## a-InAlSnGaOx (In:Al:Sn:Ga = 38:29:17:16)
r2SCAN+rVV10 results
remark: a learned potential made the glass
volumetric mass density: 5.718 g/cm3
Young's modulus E: 130.798 GPa
average cation coordination number: 5.255
average distance between bonded atoms: 2.014 angstrom
E_form: -2.206 eV atom⁻¹

## a-Ga–Si–Sb–S (13 at.% Ga, 7 at.% Si, 50 at.% Sb and 30 at.% S)
r2SCAN+rVV10 results
remark: a learned potential made the glass; the alloy has partly unmixed
phonon heat capacity C_v(500 K) in the harmonic approximation: 0.297 kJ/(kg K)
phonon heat capacity C_v(600 K) in the harmonic approximation: 0.299 kJ/(kg K)